Simulation summary

When the Ag2 Hg1 Se2 Si1 Te2(001) surface (C2) (terminated by a half layer of Hg, with Te beneath, from the bulk band edges) is calculated with r2SCAN+rVV10, the electron affinity is 4.55 eV.
We ran DFT-r2SCAN on the β-BaCu$_2$S$_2$(101) surface (S-terminated, with Cu beneath, from the bulk band edges) and found that its electron affinity is 3.87 eV.
When a substitutionally disordered alloy of (Al$_x$Y$_{1-x}$)$_2$O$_3$ (x = 0.875) (R$\bar{3}$c) is calculated with DFT-r2SCAN, the formation energy is -3.27 eV/atom.
We ran DD-RSH-CAM on F vacancy in Mg5(BO3)3F (Pnma) and found that its transition level above valence band (+1/0) is 6.41 eV, its transition level below conduction band (+1/0) is 3.44 eV, its transition level above valence band (0/-1) is 7.55 eV and its transition level below conduction band (0/-1) is 2.30 eV.
We ran r2SCAN with HSE06 band edges on Li at an interstitial site in pretulite (ScPO$_4$) (remark: further charges may be stable) and found that its emission width at 300 K (hole capture at charge 0) is 0.70 eV.
When the Cu3 O5 Sr2(100) surface (Cmmm) (Cu3 O5 Sr2-terminated, with Cu3 O5 Sr2 beneath) is calculated with DFT-r2SCAN, the outer atoms move out from slab middle (O) is -0.01 Å, the outer atoms move out from slab middle (Cu) is -0.08 Å and the outer atoms move out from slab middle (Sr) is -0.06 Å.
We ran DFT-HSE06 on the C2 Fe1 Mg1 O6(011) surface (P$\bar{1}$) (terminated by 2 O, with MgFeC$_2$O$_2$ beneath, from the bulk band edges) and found that its electron affinity is 2.21 eV.
When the B3 Mo1(01$\bar{1}$2) surface (R$\bar{3}$m) (terminated by a half layer of B, with MoB$_2$ beneath) is calculated with DFT-r2SCAN, the surface energy is 2.77 J/m2.
We ran r2SCAN+rVV10 on the ordered GeSe$_{1.5}$S$_{0.5}$(40$\bar{1}$) surface (Cm) (Se-terminated, with Se beneath, from the bulk band edges) and found that its ionization energy is 5.99 eV.
When the (010) surface of Ni4Sn3Sb (Pmm2) (ending in half a plane of SnSb over 2 Ni) is calculated with DFT-r2SCAN, the outer atoms move out from slab middle (Sn) is -0.19 Å and the outer atoms move out from slab middle (Sb) is -0.03 Å.
When the ordered ZnTe$_{0.5}$Se$_{0.5}$(102) surface (I$\bar{4}$2d) (Zn-terminated, with Zn$_2$Te$_2$Se$_2$ beneath) is calculated with r2SCAN+rVV10, the outer atoms move out from slab middle (Zn) is -0.53 Å.
We ran DFT-HSE06 on C on N's site next to Zr on Al's site in wurtzite AlN (P63mc) and found that its metastable transition level above valence band (+3/+2) is 0.26 eV and its metastable transition level below conduction band (+3/+2) is 5.34 eV.
When the K2NiF4-type SrLaCoO$_4$(110) surface (I4mm) (terminated by a half layer of O, with SrLaCoO$_2$ beneath, from the bulk band edges) is calculated with r2SCAN+U, the electron affinity is 4.18 eV.
We ran r2SCAN+rVV10 on Ba2 I2 Se1 (R$\bar{3}$m) and found that its nearest neighbours (Ba–Se) is 3.35 Å and its nearest neighbours (Ba–I) is 3.41 Å.
When a Ni-on-Cu substitution in monoclinic Cu$_2$SiS$_3$ (Cc) (Wyck. 4a, frac. coords. 0 0.25 0.5) is calculated with r2SCAN with HSE06 band edges, the zero phonon line (hole capture at charge -1) is 1.67 eV, the relaxation energy (hole capture at charge -1) is 0.19 eV, the mean phonon energy (hole capture at charge -1) is 38 meV, the lower bound on the Huang Rhys factor (hole capture at charge -1) is 5.0, the classical barrier to nonradiative capture (hole capture at charge -1) is 2.94 eV and the emission peak if radiative (hole capture at charge -1) is 1.48 eV.
We ran DFT-r2SCAN on a neutral In-site vacancy in Ag5 Ba1 In1 (Pnma) (In-rich chemical potentials) (remark: ends as Ag on In's site beside a vacancy of Ag) and found that its formation energy is 0.84 eV.